Simulation summary

[transition-state theory on optB88-vdW//r²SCAN+rVV10] clean W(110), reaction Hf(OiPr)4 → Hf(OiPr)3* + OiPr* (Hf(OiPr)4 = tetraisopropoxohafnium) at a full inhibitor layer of butanethiol (bound by BuSH → C4H9S* + ½ H2; 6.1 per nm²), less one molecule per cell,, surface cell area 1.48 nm², p = 10 Pa (remark: not checked against measurements; from a constrained structure, not a true saddle; the reference layer relaxed to a lower form; with estimated vibrations): base-10 logarithm of the unimolecular rate constant from the adsorbed state in s⁻¹ at 250 °C = -43.1
[r²SCAN+rVV10] OH-terminated amorphous SiO₂ (4.1 OH nm⁻²), reaction C4H11O2Si* + H2O → C4H12O3Si + H* at a full inhibitor layer of butyltrihydroxysilane (bound by Si(nBu)(OH)3 + H* → SiC4H11O2* + H2O; 2.8 per nm²), 1.45 nm² of surface per supercell (remark: one patch of a glass that a learned potential made; the slab has a lower form): Si–O separation at the saddle point for the bond that forms = 1.80 Å, H–O separation at the saddle point for the bond that forms = 1.53 Å, dTS(O–H) of the bond cleaved in the reaction = 1.02 Å, dTS(Si–O) of the bond cleaved in the reaction = 2.15 Å, lower limit of the transition-state imaginary frequency = 183 1/cm, zero-point energy correction to the transition-state energy relative to the separated reactants = 0.08 eV
[transition-state theory on rev-vdW-DF2//r²SCAN+rVV10] pristine (100) surface of TiN, reaction [C6H5N]H* + Mn(iPr-amd)2 → [C6H5N]Mn(iPr-amd)* + HiPr-amd (Mn(iPr-amd)2 = bis(N,N'-diisopropylacetamidinato)manganese) at a full inhibitor layer of aniline (bound by aniline → C6H6N* + ½ H2; 4.5 per nm²), surface cell area 1.78 nm², p = 10 Pa (remark: not checked against measurements; a structure isn't fully relaxed; from a constrained structure, not a true saddle; the final products' energy is unknown; with estimated vibrations): base-10 logarithm of the per-site net rate in s⁻¹ at 150 °C, assuming no competing reactions = -63.3, base-10 logarithm of the per-site net rate in s⁻¹ at 250 °C, assuming no competing reactions = -52.2, base-10 logarithm of the per-site net rate in s⁻¹ at 350 °C, assuming no competing reactions = -44.5
[transition-state theory on optB88-vdW//r²SCAN+rVV10] amorphous HfO2 with 6.7 OH per nm², tetrakis(dimethylamido)hafnium adsorbed on a full inhibitor layer of 1-hexyne (bound by BuCCH + OH* → C6H9* + H2O; 5.0 per nm²), less one molecule per cell,, 1.19 nm² cell, gas at 10 Pa (remark: not checked against measurements; one patch of a glass that a learned potential made; with estimated vibrations): log10(equilibrium coverage) of the molecularly adsorbed species at 250 °C, as a fraction of sites and with reactions neglected = -5.1